Calculated properties

Formula & Space group & System & Theory & Remark & Result \\
\hline
Si0.5Ge0.5(100) fully covered by OH–Si–Ge–H dimers, with the adsorbates on alternating sides of the row & - & etch step (*Ge)2(*GeH)Si(OH) + HBr(g) → (*Ge)2(*GeH)SiBr + H2O(g) (HBr replacing OH), Si center, neighbors before reaction O (1.66 Å), Ge (2.39 Å), Ge (2.39 Å) and Ge (2.46 Å), scission of the 1.66 Å bond, 1.22 nm² cell & r2SCAN+rVV10 & one random arrangement of the alloy & d(Si–Br) of the new bond in the product 2.25 Å \\
clean Cu(111) & - & reaction [C4H10O3P]* + Ru(dmbd)(CO)3 → [C4H10O3P]Ru(dmbd)(CO)2* + CO (Ru(dmbd)(CO)3 = tricarbonyl(2,3-dimethylbutadiene)ruthenium) at a full inhibitor layer of butylphosphonic acid (bound by BuPO3H2 → PC4H10O3* + ½ H2; 5.4 per nm²), less one molecule per cell,, surface cell area 1.48 nm², p = 10 Pa & transition-state theory on r2SCAN+rVV10 & not checked against measurements; from a constrained structure, not a true saddle; the reference layer relaxed to a lower form; with estimated vibrations & log10 of the prefactor of the reaction from the adsorbed state in s⁻¹ at 250 °C 11.1; lg(k/s⁻¹) for the reaction starting from the adsorbed state, 250 °C -22.8 \\
a single Co adatom on one layer of pseudomorphic Ni on Ru(0001) & - & - & DFT (PBEsol) & the added element's arrangement is assumed & shortest interatomic distance to Ni at the top of the lowest hopping barrier 2.16 Å; adatom height at the transition state of the easiest hop, relative to the clean surface's outermost atom 1.45 Å; q_Bader at the saddle point of the easiest hop 0.12 e; magnitude of the adatom's Hirshfeld magnetic moment (spin only) at the easiest hop's transition state 2.17 μ_B \\
Mo(C6H6)2 on clean Co(0001) & - & undissociated, 1.19 molecules/nm² & r2SCAN+rVV10 & partly dissociated, with a bond stretched by over 18% & net charge of the adsorbed species by Bader partitioning -0.80 e; adsorbate-induced work function change -1.90 eV; adsorbate magnetic moment, Hirshfeld spin analysis, magnitude 0.64 μ_B \\
solid Sn(tBu)Cl3 & - & molecular solid, space group: P21/m, formula units per primitive cell: 2 & rev-vdW-DF2 & this method missed its lab check on differences between like compounds; probably too high, as the crystal has no thermal expansion or disorder & entropy change on sublimation at 298 K and 1 bar 193 J/(mol K) \\
Al incorporated in place of Hf in a stack of (010)-oriented monoclinic HfO2 between (110)-oriented molybdenum electrodes with 5.6 additional O per nm² & - & interface #1, 3.3 Å from the electrode's outermost atomic layer, in the monoclinic phase of HfO2, CN = 7 (O), 9.4×10¹³/cm² & LAK & one site in one model; includes another atom's leaving its site; only its sign was checked against measurements & shift of the metal/oxide barrier for electrons (positive toward higher effective work function) 0.05 eV \\
Sc5Pd4Si6 & No. 71 & r2SCAN-relaxed structure, a < b < c & HSE06 + Boltzmann transport with a constant mean free path & the same calculation in r2SCAN missed its lab check; so anisotropic that a polycrystal's value can lie far from the mean & effective carrier density derived from the magnitude of the averaged Hall coefficient at 295 K 1.25 ×10²² cm⁻³; μH/λ at 295 K (mean free path λ in nm) 1.30 cm2/V·s \\
abstraction SiHCl3(g) + SiH3(g) → SiHCl2(g) + SiH3Cl(g) & - & - & ωB97M-V//ωB97X-D3(BJ) & - & κ_Eck at 100 °C for the highest-lying TS 1; κ_Eck at 200 °C for the highest-lying TS 1; κ_Eck at 300 °C for the highest-lying TS 1; κ_Eck at 400 °C for the highest-lying TS 1 \\
Rh self-diffusion along the coincidence interface of Rh(111) with Ti-terminated TiN(111) & - & periodic interface cell with 16:13 surface cells, 13.9° between the lattices, TiN strain -0.4% × -0.4% & DFT (PBEsol) & the same calculation in r2SCAN missed its lab check; an idealized interface & formation energy of a Rh vacancy, E_f^vac 1.48 eV; formation energy of the Rh self-interstitial atom (SIA) 4.81 eV \\
pristine (110) facet of rutile-type TiO2 & - & C atom (in C3H9Si; bonded to 3 H and Si; C-Si 1.86 Å; one of 2 alike) of the adsorbed product of the step SiMe3(NMe2) → SiMe3* + NMe2*, θ = 0.87 nm⁻² & r2SCAN on r2SCAN+rVV10 geometries & the product may have lower forms & Q_Bader of C (ground state) -0.77 e; Q_Bader of C (final state, incl. core-hole charge) -1.43 e; Bader electron gain ΔN of the adsorbate in response to core ionization (overestimates the transferred charge) 0.14 \\
the gas-phase dissociative ionization e⁻ + FeCpCl → FeCp⁺ + Cl + 2 e⁻ & - & - & B2GP-PLYP-D3(BJ)//ωB97X-D3(BJ) & not checked against measurements & thermochemical reaction threshold ΔE(0 K) 11.39 eV \\
gas-phase reaction Al(CH3CH(CH3)O)(N(CH3)2)2 → Al(CH3CH(CH2)O)(N(CH3)2) + HN(CH3)2 & - & - & transition-state theory on CCSD(T)//PBE0-D3(BJ) with Lindemann falloff & the same calculation in ωB97M-V missed its lab check on main-group rates; the saddle lies below the separated products & lg(k/s⁻¹) at 300 °C in 100 Pa of N2 -3.0 \\
a-Si3N4 slab terminated by NH2 (4.3 nm⁻²) and NH (4.3 nm⁻²) & - & reaction [C4H6O2]H* + RuO4 → [C4H6O2]ORuO2(OH)* at a full inhibitor layer of butanoic acid (bound by nPrCOOH + NH2* → C4H7O2* + NH3; 4.3 per nm²), surface cell area 1.16 nm², p = 10 Pa & transition-state theory on r2SCAN+rVV10 & not checked against measurements; its edge-sharing tetrahedra may be unusually reactive; one patch of a glass that a learned potential made; the slab has a lower form; with estimated vibrations & log10 of the net rate per site in s⁻¹ at 150 °C, for this reaction in the absence of competing ones -5.7; log10 of the net rate per site in s⁻¹ at 250 °C, for this reaction in the absence of competing ones -4.5; log10 of the net rate per site in s⁻¹ at 350 °C, for this reaction in the absence of competing ones -3.6 \\
reaction 5 MoI4(g) + 38/3 SiH3Cl(g) → Mo5Si3(s) + 20/3 SiClI3(g) + 3 SiCl2(g) + 19 H2(g) & - & - & rev-vdW-DF2 & this method missed its lab check, putting depositions too far uphill & reaction energy (electronic) -8.32 eV; ΔG_rxn (200 °C, each gas at 1 bar) -13.87 eV; ΔG_rxn (300 °C, each gas at 1 bar) -14.87 eV; ΔG_rxn (400 °C, each gas at 1 bar) -15.89 eV \\
an isolated pair of neutral Kr and Lu atoms & - & lowest electronic state found & scalar-relativistic r2SCAN & - & HOMO level at 0.8 Å separation -3.43 eV; HOMO level at 0.9 Å separation -3.55 eV; HOMO level at 1 Å separation -3.85 eV; HOMO level at 1.1 Å separation -3.34 eV; HOMO level at 1.2 Å separation -3.89 eV; HOMO level at 1.3 Å separation -3.52 eV \\
clean W(110) & - & N atom (bonded to H and 2 Si, and to W of the surface) of intact adsorbed SiMe3(NHSiMe3), θ = 0.88 nm⁻² & r2SCAN ΔSCF on r2SCAN+rVV10 geometries & not checked against measurements; at best metastable, as a reacted form is lower & core-level N 1s binding-energy shift (relative to N bonded to H and 2 Si in gaseous SiMe3(NHSiMe3), after adding the adsorbate-free surface's work function) 0.30 eV; initial-state part of the N 1s shift (relative to N bonded to H and 2 Si in gaseous SiMe3(NHSiMe3), after adding the adsorbate-free surface's work function) 2.74 eV; final-state (screening) part of the N 1s shift (relative to N bonded to H and 2 Si in gaseous SiMe3(NHSiMe3), after adding the adsorbate-free surface's work function) -2.44 eV \\